At the r2SCAN level, an ordered Ge0.4375Si0.5625(001) slab (Pm) (top layer Ge2Si2, then GeSi3, Ge3Si, GeSi3, Ge2Si2 and GeSi3) shows a work function of 5.04 eV. At the r2SCAN+rVV10 level, PuHBrCl (R3m) shows an exfoliation energy of 13.6 meV/Å², an exfoliation energy of 45 meV/atom, a layer step in vacuum level of 0.20 eV and a layer thickness between outermost nuclei of 3.71 Å. According to r2SCAN with HSE06 band edges, Ga(Si) in RuFeTiSi (F-43m) (in the growth regime where the defect forms most readily) has a formation energy with Fermi level at valence band top (charge 0) of 0.38 eV and a formation energy with Fermi level at valence band top (charge -1) of 0.38 eV. At the r2SCAN level, the (100) surface of YbCu (Pnma) (ending in Yb over Cu) shows a surface energy of 1.07 J/m². According to HSE06, a GaInZnO4(11-20) slab (R3m) (top layer GaInZnO4, then GaInZnO4, from the bulk band edges) has an ionization energy of 6.96 eV. According to HSE06, a random alloy of Ge0.857Pb0.143Te (R3m) has a gaps to the conduction edge at other points (near k = (0.37, 0, 0.44)) of 1.10 eV and a gaps to the conduction edge at other points (zone-boundary point k = (0, 0, 1.5)) of 1.21 eV. According to r2SCAN with HSE06 band edges, V(O) in TaBa3NaO6 (R-3c) (in the growth regime where the defect forms most readily) (remark: further charges may be stable) has a formation energy with Fermi level at valence band top (charge +2) of -5.94 eV, a formation energy with Fermi level at valence band top (charge +1) of -2.88 eV and a formation energy with Fermi level at valence band top (charge 0) of 1.26 eV. According to HSE06, La(Hf)–Si(Hf) in polar orthorhombic HfO2 (Pca21) (remark: some electrons of La_Hf–Si_Hf(-3) may be the host's own) has a metastable transition level above valence band (-2/-3) of 5.19 eV and a metastable transition level below conduction band (-2/-3) of 0.90 eV. At the r2SCAN level, the (102) surface of tetragonal WO3 (P4/ncc) (ending in O over O and W) shows a tensile surface stress averaged over directions of -1.0 N/m. According to r2SCAN+rVV10, CuAsSe2 (Pnma) has an exfoliation energy of 36.1 meV/Å², an exfoliation energy of 106 meV/atom, a layer work function of 4.54 eV, a layer thickness between outermost nuclei of 5.19 Å and a layer spacing in the crystal of 7.38 Å. At the r2SCAN with HSE06 band edges level, Si(B) in cubic BAs (in the growth regime where the defect forms most readily) (remark: further charges may be stable) shows a formation energy with Fermi level at valence band top (charge +1) of 0.92 eV and a formation energy with Fermi level at valence band top (charge 0) of 2.70 eV. According to HSE06, the (001) surface of Ba5Se4S (Immm) (ending in half a plane of BaSe over BaSe and BaS, from the bulk band edges) has an electron affinity of 2.08 eV. At the HSE06 level, F(C) in 3C-SiC (F-43m) (remark: further charges may be stable) shows a zero phonon line (electron capture at charge +3) of 1.13 eV, a relaxation energy (electron capture at charge +3) of 0.16 eV, an emission peak if radiative (electron capture at charge +3) of 0.97 eV and an emission width at 300 K (electron capture at charge +3) of 0.21 eV. According to r2SCAN+rVV10, a random solid solution of Cd0.25Mn0.75Se (F-43m) has a formation energy of -0.86 eV per atom. According to r2SCAN+rVV10 with HSE06 band edges, Li(i) in SI2O6 (C2/c) (in equilibrium with the host's decomposition products) (remark: further charges may be stable) has a formation energy with Fermi level at valence band top (charge +1) of -0.14 eV and a formation energy with Fermi level at valence band top (charge 0) of 1.94 eV. According to HSE06, Mg(Al) in AlCd2AgO4 (I-42m) (remark: further charges may be stable) has a transition level above valence band (0/-1) of 0.61 eV and a transition level below conduction band (0/-1) of 0.75 eV. At the r2SCAN level, a CuNi(01-12) slab (R-3m) (top layer 0.5 Cu (out of CuNi), then NiCu0.5 (out of CuNi) and CuNi) shows a work function of 4.58 eV. According to r2SCAN+U, a random solid solution of Lu0.5Y0.5VO3 (Pnma) has a mean sizes of spin moments in atomic spheres (V) of 1.52 μB. At the r2SCAN+U level, a monoclinic NbFeO4(010) slab (P2/c) (top layer 2 O, then Fe, from the bulk band edges) shows an electron affinity of 4.60 eV. According to r2SCAN, a L10 PtCo(001) slab (top layer Co, then Pt and, on the other side, top layer Pt, then Co) has a mean surface energy of 2.19 J/m² and a mean tensile surface stress averaged over directions of 0.9 N/m. According to r2SCAN with HSE06 band edges, V vacancy in Zn4V2O9 (P21) (site 2a at 0.14 0.17 0.0, in the growth that favours it most) (remark: further charges may be stable) has a formation energy with Fermi level at valence band top (charge +1) of 4.29 eV, a formation energy with Fermi level at valence band top (charge 0) of 5.76 eV, a formation energy with Fermi level at valence band top (charge -1) of 7.86 eV, a formation energy with Fermi level at valence band top (charge -2) of 10.10 eV, a formation energy with Fermi level at valence band top (charge -3) of 12.49 eV and a formation energy with Fermi level at valence band top (charge -4) of 14.78 eV. At the r2SCAN with HSE06 band edges level, Ba on K's site in scheelite-type KTcO4 (I41/a) (remark: further charges may be stable; Its formation energy is below zero at every Fermi level, so either the crystal takes up this defect in bulk, or a competing phase that would limit it isn't listed) shows a transition level above valence band (+1/0) of 3.33 eV and a transition level below conduction band (+1/0) of 1.44 eV. According to r2SCAN+rVV10 with HSE06 band edges, interstitial Ga in Ga4AlSb5 (R3m) (remark: further charges may be stable) has a transition level above valence band (+1/0) of 0.96 eV and a transition level below conduction band (+1/0) of 0.00 eV. At the r2SCAN with HSE06 band edges level, P(i) in Ca4GeP4 (P42/nmc) (in the growth regime where the defect forms most readily) shows a formation energy with Fermi level in mid gap of 1.71 eV. According to r2SCAN with HSE06 band edges, Zr on Sc's site in spinel MgSc2Se4 (Fd-3m) has a transition level above valence band (+1/0) of 1.74 eV and a transition level below conduction band (+1/0) of 0.30 eV. According to r2SCAN, V4Ba12O19 (C2/m) has a magnetic moment of 0.11 μB per atom. At the HSE06 level, Rh(Si) in alpha-Si3N4 (multiplicity 6, Wyckoff letter c, fractional position 0.08, 0.51, 0) shows a zero phonon line (electron capture at charge 0) of 3.52 eV, a relaxation energy (electron capture at charge 0) of 0.79 eV, a mean phonon energy (electron capture at charge 0) of 103 meV, a lower bound on the Huang Rhys factor (electron capture at charge 0) of 7.6, a classical barrier to nonradiative capture (electron capture at charge 0) of 2.39 eV and an emission peak if radiative (electron capture at charge 0) of 2.74 eV. According to r2SCAN with HSE06 band edges, O(i) in Y3O4Br (Cmcm) (in the growth regime where the defect forms most readily) (remark: further charges may be stable) has a formation energy with Fermi level at valence band top (charge 0) of 2.26 eV, a formation energy with Fermi level at valence band top (charge -1) of 5.19 eV and a formation energy with Fermi level at valence band top (charge -2) of 7.93 eV. According to r2SCAN, a FeMn2(001) slab (C2/c) (top layer FeMn2, then FeMn2) has a surface energy of 1.99 J/m². At the r2SCAN level, a random solid solution of NbN0.733S0.267 (P-6m2) shows a volume of 12.1 Å³ per atom. According to r2SCAN, an Ag2SrS2(10-11) slab (P-3m1) (top layer Ag, then S) has an outer atoms move out from slab middle (Ag) of -0.70 Å. According to r2SCAN, a random solid solution of BeTeSe (Se content 89.2%) (F-43m) has a formation energy of -0.87 eV per atom.